Simulation summary

With MACE-MPA-0 (machine-learned potential), we obtain for Ni6MoSi6 (P6/mmm) (+1.2% biaxial strain in the (0001) plane) (remark: without LO-TO splitting) a highest Γ-point phonon frequency of 433 cm-1.